First-principles data

## monoclinic ScSrBS₄ (P2₁/m)
r2SCAN meta-GGA results
electron effective mass: 1.10 m0

## tetragonal Ga₃Pt₁₂V (P4/mmm)
r2SCAN meta-GGA results
magnetic moment: 0.0 Bohr magnetons per atom